Calculated properties

Task: estimate the PBEsol+D3(BJ) result for In₄CdMgO₈ (F4̄3m, No. 216).
Answer: energy of formation -1.78 eV/atom

Task: estimate the LDA result for NbTaC₂(112̄0) surface (P6̄m2, No. 187) (slab thickness = 5.5 Å).
Answer: density of states within about 0.2 eV of the Fermi level 0.277 states/eV per atom

Task: estimate the PBEsol result for the Cl_{O} defect in spinel Ti₂LiO₄ (Fd3̄m, No. 227) (dopant: Cl, 12.5%).
Answer: density of states within about 0.4 eV of the Fermi level 0.501 states/eV per atom

Q: What does PBEsol give for the (111) surface of L12 MnNi3 (Pm-3m) (6.1 Å film)?
A: The net moment is 1.33 μB/atom.

Q: What does PBEsol give for the P_{Ge} defect in GeSi₃ (P4̄m2, No. 115) (1 out of 8)?
A: The substitution energy is 0.13 eV.

Q: What does PBEsol give for LiGdSe2 (R-3m)?
A: The lattice constant a is 4.055 Å and the lattice constant c is 19.10 Å.

Task: estimate the MACE-MPA-0 (machine-learned potential) result for Al₂B₄P₅N (C222, No. 21).
Answer: volume 13.0 Å³/atom

Q: What does LDA give for a slab cut parallel to the (110) plane of HgPd (ca. 11 Å thick, outermost mercury exchanged for zinc)?
A: The work function is 4.64 eV.

Q: What does HSE06 give for the (10-10) surface of HfC (P63mc) (9.8 Å film) (remark: doubtful: the step to a band edge, which was taken from another method's bands, may not hold here)?
A: The theoretical smallest direct gap is 0.578 eV.

Q: What does LDA give for the (10-10) surface of ZnGeN2 (R-3m) (4.3 Å film) (remark: doubtful: it includes the strain energy of another functional's geometry)?
A: The surface energy is 2.09 J/m2.

Task: estimate the PBEsol result for β-zirconium monosilicide(010) surface (Cmcm, No. 63) (slab thickness = 4.9 Å).
Answer: density of states within about 0.2 eV of the Fermi level 0.508 states/eV per atom

Q: What does PET-OMAD-S (machine-learned potential) give for a neutral Ge vacancy (next to 4 Ge) in Ge5Si (Cm) (under +1% of biaxial strain in the (001) plane, 30-atom cell, Si-rich)?
A: The defect formation energy is 2.51 eV.